Calculated properties

MgInF₅ (space group Immm, No. 71)
functional: AM05
computed E_g (direct): 3.943 eV

AlBN₂ (space group P3m1, No. 156), +1.5% (0001) biaxial strain
functional: PBE0
computed E_g (direct): 7.122 eV